## orthorhombic SrLaCoO₄ (space group #63)
r2SCAN+U results
theoretical density: 6.53 g/cm³

## orthorhombic TlHgS₂ (space group #23)
optB88-vdW results
theoretical density: 6.93 g/cm³
measured: TlHgS2 (phase not stated): density = 6.34 g/cm³ (theoretical density from lattice parameters)

## trigonal Si₄BC₄S (space group #164)
r2SCAN+rVV10 results
theoretical density: 3.04 g/cm³
energy above the lowest-energy combination of other phases: 23 meV per atom
E_coh per atom: 6.28 eV/atom

## monoclinic Cs₂CrO₃S (space group #12)
DFT (PBE) results
theoretical density: 3.33 g/cm³
energy above the lowest-energy combination of other phases: 5 meV per atom
E_coh per atom: 4.34 eV/atom

## cubic MnFe₆Ga (space group #225)
r2SCAN meta-GGA results
theoretical density: 7.97 g/cm³
E_coh per atom: 4.25 eV/atom
Fermi-level density of states: 0.399 per eV per atom

## orthorhombic CaGdTi₂O₆ (space group #31)
r2SCAN meta-GGA results
theoretical density: 5.67 g/cm³
energy above the lowest-energy combination of other phases: -4 meV per atom
E_coh per atom: 6.74 eV/atom
Fermi-level density of states: 0.24 per eV per atom

## LiRuB (space group Fdd2)
r2SCAN meta-GGA results
theoretical density: 5.50 g/cm³
E_coh per atom: 4.96 eV/atom
Fermi-level density of states: 0.30 per eV per atom

## tetragonal LaYOs₄Si₄ (space group #129)
r2SCAN meta-GGA results
theoretical density: 10.55 g/cm³
energy above the lowest-energy combination of other phases: 3 meV per atom
E_coh per atom: 6.69 eV/atom
Fermi-level density of states: 0.50 per eV per atom

## antiperovskite Mn₃PdN (space group #221)
DFT (PBE) results
theoretical density: 7.87 g/cm³
energy above the lowest-energy combination of other phases: -16 meV per atom
E_coh per atom: 4.44 eV/atom
Fermi-level density of states: 0.68 per eV per atom

## orthorhombic VCr₂GeB₄ (space group #47)
r2SCAN meta-GGA results
theoretical density: 6.42 g/cm³
energy above the lowest-energy combination of other phases: 157 meV per atom
E_coh per atom: 5.38 eV/atom
Fermi-level density of states: 0.33 per eV per atom

## K2LaIO6 (space group Fm-3m)
r2SCAN meta-GGA results
theoretical density: 4.79 g/cm³
energy above the lowest-energy combination of other phases: -58 meV per atom
E_coh per atom: 4.26 eV/atom

## rhombohedral Ti₂Ta₃Al₂C₃ (space group #166)
r2SCAN meta-GGA results
theoretical density: 8.96 g/cm³
E_coh per atom: 7.04 eV/atom
Fermi-level density of states: 0.19 per eV per atom

## rhombohedral Ba₂Ni₃F₁₂ (space group #148)
r2SCAN+U results
theoretical density: 4.70 g/cm³
energy above the lowest-energy combination of other phases: 19 meV per atom

## orthorhombic K₂Be₃Se₄ (space group #72)
r2SCAN meta-GGA results
theoretical density: 3.57 g/cm³
E_coh per atom: 3.70 eV/atom

## orthorhombic CaBe₂Si₂O₇ (space group #31)
r2SCAN meta-GGA results
theoretical density: 2.99 g/cm³
energy above the lowest-energy combination of other phases: 49 meV per atom
E_coh per atom: 6.32 eV/atom

## trigonal LiLa₃Mn₂O₉ (space group #165)
r2SCAN+U results
theoretical density: 6.58 g/cm³
energy above the lowest-energy combination of other phases: -42 meV per atom

## CuBr (space group P-43m)
r2SCAN+D4 results
theoretical density: 5.86 g/cm³
measured: CuBr (γ, F-43m): density = 5.26 g/cm³ (X-ray density)

## tetragonal ScMnGa₅ (space group #123)
r2SCAN meta-GGA results
theoretical density: 6.34 g/cm³
E_coh per atom: 3.42 eV/atom
Fermi-level density of states: 0.35 per eV per atom

## RbCu3As3 (space group Pm-3n)
r2SCAN+rVV10 results
theoretical density: 5.62 g/cm³
energy above the lowest-energy combination of other phases: 159 meV per atom
E_coh per atom: 3.28 eV/atom
Fermi-level density of states: 0.55 per eV per atom

## rhombohedral NiRhO₃ (space group #161)
r2SCAN meta-GGA results
theoretical density: 7.10 g/cm³
energy above the lowest-energy combination of other phases: 24 meV per atom
E_coh per atom: 4.74 eV/atom
Fermi-level density of states: 0.20 per eV per atom

## triclinic Cu₃MoO₆ (space group #1)
r2SCAN meta-GGA results
theoretical density: 5.84 g/cm³
energy above the lowest-energy combination of other phases: 96 meV per atom
E_coh per atom: 4.63 eV/atom

## La6NiBr10 (space group P-1)
r2SCAN+rVV10 results
theoretical density: 4.82 g/cm³
energy above the lowest-energy combination of other phases: 36 meV per atom
E_coh per atom: 4.50 eV/atom

## orthorhombic CrTiO₄ (space group #65)
r2SCAN+rVV10 results
theoretical density: 4.57 g/cm³
energy above the lowest-energy combination of other phases: 51 meV per atom
E_coh per atom: 6.10 eV/atom
Fermi-level density of states: 0.14 per eV per atom

## orthorhombic KCoVO₄·H₂O (space group #31)
r2SCAN+U results
theoretical density: 3.28 g/cm³

## tetragonal lanthanum aluminum germanide (LaAlGe) (space group #109)
DFT (PBE) results
theoretical density: 5.58 g/cm³
energy above the lowest-energy combination of other phases: -63 meV per atom
E_coh per atom: 4.51 eV/atom
Fermi-level density of states: 0.16 per eV per atom

## cubic CsSrCrUO₆ (space group #216)
r2SCAN meta-GGA results
theoretical density: 7.16 g/cm³
energy above the lowest-energy combination of other phases: 148 meV per atom
E_coh per atom: 5.67 eV/atom

## monoclinic Lu₂ZnGeO₆ (space group #14)
r2SCAN meta-GGA results
theoretical density: 9.01 g/cm³
energy above the lowest-energy combination of other phases: 39 meV per atom
E_coh per atom: 5.92 eV/atom

## zircon-type cerium orthovanadate
r2SCAN+U results
theoretical density: 4.76 g/cm³
energy above the lowest-energy combination of other phases: -90 meV per atom
measured: density = 4.76 g/cm³ (kusuite, tetragonal)

## cubic CoRuAl₂ (space group #225)
r2SCAN meta-GGA results
theoretical density: 7.21 g/cm³
energy above the lowest-energy combination of other phases: -16 meV per atom
E_coh per atom: 5.19 eV/atom
Fermi-level density of states: 0.32 per eV per atom

## ZnSO4 (space group I-4)
DFT (PBE) results
theoretical density: 2.80 g/cm³
E_coh per atom: 4.19 eV/atom
measured: ZnSO4 (Pnma): cohesive energy = 2389 kJ/mol (enthalpy of atomisation at 298.15 K); ZnSO4 (zinkosite, Pnma): density = 3.883 g/cm³ (298 K)

## monoclinic Ba₂BC₂N₂(CN) (space group #8)
r2SCAN meta-GGA results
theoretical density: 3.60 g/cm³
E_coh per atom: 5.74 eV/atom

## RhPS (space group Pmn21)
DFT (PBE) results
theoretical density: 5.84 g/cm³
energy above the lowest-energy combination of other phases: 39 meV per atom
E_coh per atom: 4.81 eV/atom
measured: RhPS (pyrite type): density = 6.14 g/cm³ (298 K, X-ray density)